Calculated properties

glassy HfF<sub>4</sub>, ligand transfer F* + Hacac → acac* + HF, which hands acac to a top Hf atom (originally bonded to 6 F), simulation cell with a 1.39 nm² cross-section parallel to the surface by r2SCAN+rVV10 (remark: one site of one small amorphous model) -> length of the new O-Hf bond in the product 2.06 Å
amorphous HfO<sub>2</sub> with 6.7 OH/nm², reaction C4H12NOSi* + H2O → C4H13NOSi + OH* at a full inhibitor layer of bis(dimethylamino)dimethylsilane (bound by SiMe2(NMe2)2 + H* → SiC4H12N* + C2H7N; 1.7 per nm²), cell footprint 1.19 nm² by r2SCAN+rVV10 (remark: one patch of a glass that a learned potential made) -> length of the new O-Hf bond in the product 2.00 Å